First-principles data

[r2SCAN ΔSCF on r2SCAN+rVV10 geometries] clean W(110), surface W atom (bonded to 10 W, and to O of the adsorbate; level with the adsorbate-free surface's top heavy atom; one of 2 alike) beside reacted N2O (split into N2 (on W) and O (on W)), adsorption density 0.88 nm⁻² (remark: its lab check passed, but had no case like this; other products may be lower): core-level W 4f7/2 binding energy (from the Fermi level, calibrated to one measured line) = 31.30 eV, core-level W 4f7/2 binding-energy shift (relative to the substrate's own line) = -0.09 eV, initial-state part of the W 4f7/2 shift (relative to the substrate's own line) = 0.03 eV, final-state (screening) part of the W 4f7/2 shift (relative to the substrate's own line) = -0.12 eV